Calculated properties

crystal	system	method	remark	result
clean Si(001)-2×1, calculated in a cell of four dimers	neutral Ge atom on Si's site, calculated in a cell of 1.18 square nanometers	HSE06-D3(BJ)//r²SCAN+rVV10	r2SCAN+rVV10 missed its lab check	segregation energy from the ninth atomic layer to the sixth atomic layer (negative if favourable) 0.00 eV
H-covered Si(001)-2×1	neutral As atom on Si's site, 2.36 nm² cell	HSE06-D3(BJ)//r²SCAN+rVV10	r2SCAN+rVV10 missed its lab check; its electronic state is in doubt	ΔE(9→6), negative when favorable 0.01 eV; segregation energy from the ninth atomic layer to the top atomic layer, with that site's H gone to the gas as ½ H2 (negative if favourable) -0.95 eV